Computed values

hydroxylated monoclinic HfO2(-111), with 2.3 terminal OH and 2.3 bridging OH per nm², surface Hf atom (bonded to 7 O; 1.5 Å below the adsorbate-free surface's top heavy atom) beside intact adsorbed WCl6, coverage 0.76 per nm² by PBEsol ΔSCF on r2SCAN+rVV10 geometries (remark: its lab check passed, but had no case like this; at best metastable, as a reacted form is lower; a bond of the surface opens; less sure for a transition metal in a compound) => Hf 4f7/2 chemical shift referenced to the substrate's own Hf 4f7/2 line -0.26 eV